DFT results

crystal	symmetry	system	theory	remark	result
CeTeCl	P4/nmm	-	HSE06 hybrid DFT	-	calculated bandgap energy 0.0 eV
Ti2VSi2	P4/mbm	-	PBEsol+DMFT	-	calculated bandgap energy 0.0 eV
LiAgRuH6	P-6m2	-	PET-OMat-S (machine-learned potential)	-	formation enthalpy 0.1 eV/atom
Zn$_{2}$MgBeS$_{4}$	P-42m	-1.5% isotropic strain within the (100) plane	r2SCAN meta-GGA	-	calculated bandgap energy 3.5 eV
SrCdCu4O6 (strontium cadmium copper oxide)	Pmm2	-	DFT (PBEsol)	-	transverse elastic wave velocity in the polycrystal 2.150 km/s; elastic-constant Debye temperature T$_{D}$ 310.4 K
In$_{4}$CuRh$_{3}$	P4/mmm	-	HSE06 hybrid DFT	-	lowest Γ-point phonon frequency excluding acoustic modes (imaginary reported as negative) 59.78 cm^-1
PdNb$_{2}$	Fmmm	+1% isotropic strain within the (100) plane	r2SCAN meta-GGA	-	density of states within about 0.2 eV of the Fermi energy 0.703 states/eV per atom; average Fermi velocity 5.221 10⁵ m/s; E(ε) − E(0) 1.840 meV/atom; avg. in-plane stress (+ = tension) 1.720 GPa
ZrSr$_{2}$O$_{4}$	Pbam	-	r2SCAN meta-GGA	-	lowest Γ-point phonon frequency excluding acoustic modes (imaginary reported as negative) 77.72 cm^-1; Tr(κ$_{L}$)/3 at room temperature 6.579 W m-1 K-1; mean phonon thermal conductivity κ$_{ph}$ at room temperature, excluding phonon-isotope scattering 6.607 W m-1 K-1
K$_{4}$IBrCl$_{2}$F$_{4}$	Amm2	-	SevenNet-0 (machine-learned potential)	-	transverse elastic wave velocity in the polycrystal 1.184 km/s; elastic-constant Debye temperature T$_{D}$ 135.6 K
SnSi4C	Imm2	at 8 GPa	HSE06 hybrid DFT	-	density of states within about 0.2 eV of the Fermi energy 0.185 states/eV per atom
K3HF2	P-3m1	-	MS0	doubtful	hole effective mass (harmonic mean over directions) 4.590 m_e
ordered Mg$_{0.5}$Cd$_{0.5}$S	P3m1	-1% [1-100] uniaxial strain	r2SCAN meta-GGA	-	average transverse strain 0.355 %
Sr4SiGeO8	F222	+1.5% shear strain between [100] and [001]	r2SCAN+SOC	-	calculated lowest direct bandgap 4.436 eV
MnCd$_{3}$Se$_{4}$	R3m	-	r2SCAN meta-GGA	not the ground state	formation enthalpy -0.8 eV/atom
Ir$_{5}$Re	Cmmm	+3% isotropic strain within the (001) plane	PET-OMAD-S (machine-learned potential)	-	E(ε) − E(0) 48.02 meV/atom; avg. in-plane stress (+ = tension) 17.23 GPa
Sr$_{2}$LiNSe	P4/mmm	-	PET-OMAD-S (machine-learned potential)	-	lowest Γ-point phonon frequency excluding acoustic modes (imaginary reported as negative) 58.85 cm^-1
Ti6SeO5	P-62m	+1% biaxial strain in the (10-10) plane	DFT (PBEsol)	-	V/N 11 Å³/atom
Al2BiSe (aluminum bismuth selenide)	R-3m	-	HSE06 hybrid DFT	-	V/N 23 Å³/atom
CdAs2	Pna21	-	r2SCAN meta-GGA	-	V/N 28 Å³/atom
TiNi	Pmma	on the lattice of TiPd	r2SCAN meta-GGA	-	lowest Γ-point phonon frequency excluding acoustic modes (imaginary reported as negative) 99.02 cm^-1
CuPd$_{2}$V	P4/mmm	-	vdW-DF3-opt1	-	density of states within about 0.2 eV of the Fermi energy 0.853 states/eV per atom; average Fermi velocity 3.575 10⁵ m/s; arithmetic mean of the Voigt and Reuss shear moduli 75.41 GPa; VRH-averaged elastic modulus E 200.5 GPa; C11 308.2 GPa; C12 127.4 GPa
Fr$_{3}$OI	P6$_{3}$/mmc	-	HISS	-	calculated bandgap energy 2.8 eV
Al$_{2}$GaN$_{3}$	I4/mmm	at a pressure of 20 GPa	HSE06 hybrid DFT	-	V/N 8 Å³/atom
Al$_{2}$In$_{3}$N$_{2}$Sb$_{3}$	R3m	-	TM	doubtful: it includes the strain energy of another functional's geometry	formation enthalpy 0.2 eV/atom